With SevenNet-0 (machine-learned potential), we obtain for a Se dopant on an O site in cubic ReO3 (on 1 of 24 sublattice sites) a substitution energy E_sub of 3.6 eV. Calculations on a Sb dopant on a Sn site (4-fold site) in Pt2AgSn4 [R-3m] (on 1 of 16 sublattice sites) with DFT-PBEsol yield a substitution energy E_sub of 0.3 eV. With DFT-r2SCAN, we obtain for a Sn dopant on an In site in Pd2InGa [P4/mmm] (on 1 of 8 sublattice sites) a substitution energy E_sub of 0.5 eV. With MACE-MPA-0 (machine-learned potential), we obtain for a P dopant on a Se site (site 2 of 3) in Ba2GeSe4 [P21/m] (on 1 of 16 sublattice sites) (remark: doubtful) a substitution energy E_sub of 1.8 eV. With DFT-r2SCAN, we obtain for an As dopant on a Ge site in GeSi5 [Pm] (on 1 of 8 sublattice sites) (remark: doubtful) a substitution energy E_sub of 0.5 eV. Calculations on a Bi dopant on an Y site in CsYZnTe3 [Cmcm] (on 1 of 6 sublattice sites) with r2SCAN+D3(BJ) (remark: doubtful: it includes the strain energy of another functional's geometry) yield a substitution energy E_sub of 3.9 eV. With r2SCAN+SOC, we obtain for a Na dopant on a Ca site in CaZnIn5 [P4/mmm] (on 1 of 4 sublattice sites) (remark: doubtful: it includes the strain energy of another functional's geometry) a substitution energy E_sub of 1.1 eV. With DFT-PBEsol, we obtain for a Bi dopant on a Se site in a sheet of ZrSeTe (on 1 of 12 sublattice sites) (remark: doubtful) a substitution energy E_sub of 2.5 eV.